First-principles data

Ta₂MoGe₂Si₄ (space group C2, No. 5), (001) surface plane, 19.8 Å thick layer by r2SCAN+SOC => mean density of states in a window of roughly ±0.2 eV centred on E_F 0.464 states/eV per atom
CaIrO3 (space group R-3) by TASK => mean density of states in a window of roughly ±0.2 eV centred on E_F 0.297 states/eV per atom, spin polarization near the Fermi level -55.26 %, max. atomic spin moment m_s 0.630 μ_B
Cs₂AuCdO (space group P2₁/m, No. 11) by DFT-r2SCAN => mean density of states in a window of roughly ±0.2 eV centred on E_F 0.181 states/eV per atom
L12 TaRh₃, (111) surface plane, 8.9 Å thick layer by DFT-PBEsol => mean density of states in a window of roughly ±0.2 eV centred on E_F 1.003 states/eV per atom
Pd₂AuCu₂ (space group C2/m, No. 12) by r2SCAN+SOC => mean density of states in a window of roughly ±0.2 eV centred on E_F 0.322 states/eV per atom
LaNiCu2 (space group P-1) by HSEsol => mean density of states in a window of roughly ±0.2 eV centred on E_F 0.390 states/eV per atom
HfTi₃Cu₂ (space group P4mm, No. 99), (110) surface plane, 8.4 Å thick layer by vdW-DF3-opt1 => mean density of states in a window of roughly ±0.2 eV centred on E_F 1.398 states/eV per atom
NbAu (space group P4/mmm, No. 123) by OFR2 => mean density of states in a window of roughly ±0.2 eV centred on E_F 0.826 states/eV per atom, Fermi velocity averaged over the Fermi surface 5.527 10⁵ m/s